{"formula": "hexagonal ordered Ge0.75Si0.25", "sg": "P-6m2", "xc": "GGA-PBEsol", "bulk elastic modulus [GPa]": 76}
{"formula": "face-centered cubic lithium", "xc": "r²SCAN", "bulk elastic modulus [GPa]": 13, "observed": "Li (cubic, Im-3m): bulk modulus = 12.13 GPa (298 K)"}
{"formula": "erniggliite (Tl2As2SnS6)", "xc": "GGA-PBE", "bulk elastic modulus [GPa]": 24}
{"formula": "monoclinic Ta6WC7", "sg": "C2/m", "xc": "MACE-MPA-0 (machine-learned potential)", "bulk elastic modulus [GPa]": 387}
{"formula": "NaCl-type gallium arsenide", "xc": "GGA-PBE", "bulk elastic modulus [GPa]": 67, "observed": "GaAs (F-43m): bulk modulus = 76.9 GPa (extrapolated to 0 K)"}
{"formula": "cubic Hf3N4 (hafnium(IV) nitride)", "sg": "I-43d", "xc": "GGA-PBEsol", "bulk elastic modulus [GPa]": 138, "observed": "Hf3N4 (phase not stated): bulk modulus = 227 GPa"}
{"formula": "tetragonal SiC3", "sg": "P-4m2", "xc": "GFN1-xTB (tight binding)", "bulk elastic modulus [GPa]": 314}
{"formula": "trigonal Al2YLuO6", "sg": "P3m1", "xc": "SevenNet-l3i5 (machine-learned potential)", "bulk elastic modulus [GPa]": 83}
{"formula": "rock-salt yttrium antimonide", "xc": "GGA-PBEsol", "bulk elastic modulus [GPa]": 66, "observed": "bulk modulus = 66 GPa (NaCl type)"}
{"formula": "NbMo", "sg": "Pm-3m", "xc": "GGA-PBEsol", "bulk elastic modulus [GPa]": 236}
{"formula": "Mg2NbGeO6", "sg": "R3", "xc": "MACE-MPA-0 (machine-learned potential)", "bulk elastic modulus [GPa]": 134}
{"formula": "monoclinic GaTaO4 (gallium tantalate)", "sg": "C2", "xc": "MACE-MPA-0 (machine-learned potential)", "bulk elastic modulus [GPa]": 42}